Calculated properties

Hf on Mo's site beside O on S's site in free-standing monolayer 2H-MoS₂ was studied in dielectric-dependent range-separated hybrid r2SCAN, where its stable charge state at midgap Fermi level equals -1 e, its maximum stable charge state equals 1 e and its lowest thermodynamically stable charge state equals -2 e. Within dielectric-dependent range-separated hybrid r2SCAN, Hf on W's site beside O on Se's site in free-standing monolayer 2H-WSe₂ (remark: a charge is only barely stable) is found to have a stable charge state at midgap Fermi level of -1 e, a maximum stable charge state of 1 e and a lowest thermodynamically stable charge state of -2 e. P_O in α-quartz GeO₂ (chemical potentials referenced to the elemental phases) was studied in r2SCAN with HSE06 band edges (remark: an unsure finite-size correction; not checked against measurements), where its most stable charge state with the Fermi level at midgap equals 3 e. NO_Se in free-standing monolayer 1T-PtSe₂ was studied in HSE06, where its stable charge state at midgap Fermi level equals 0.00 e, its maximum stable charge state equals 1 e and its lowest thermodynamically stable charge state equals -1 e. Within HSE06, substitutional CH₂ on the Te site in a freestanding 2H-MoTe₂ monolayer is found to have a stable charge state at midgap Fermi level of 0.00 e, a maximum stable charge state of 0.00 e and a lowest thermodynamically stable charge state of -1 e. H adatom on a freestanding TiS₃ monolayer was studied in rev-vdW-DF2, where its stable charge state at midgap Fermi level equals 1 e. Y substituting for B in free-standing single-layer h-BN was studied in dielectric-dependent range-separated hybrid r2SCAN, where its stable charge state at midgap Fermi level equals 0.00 e, its maximum stable charge state equals 1 e and its lowest thermodynamically stable charge state equals -1 e. Within dielectric-dependent range-separated hybrid r2SCAN, Mg adatom on free-standing monolayer 2H-MoSe₂ is found to have a stable charge state at midgap Fermi level of 1 e, a maximum stable charge state of 1 e and a lowest thermodynamically stable charge state of 0.00 e. Within r2SCAN+rVV10, Ta on W's site in free-standing monolayer WS2 (2H) under 2% biaxial tension is found to have a stable charge state at midgap Fermi level of -1 e. single K adatom on a freestanding 1T-HfSe₂ monolayer was studied in r2SCAN+rVV10, where its stable charge state at midgap Fermi level equals 1 e. Within r2SCAN+rVV10, an adatom of Cl on the Se face of free-standing Janus 2H-MoSSe monolayer is found to have a stable charge state at midgap Fermi level of -1 e.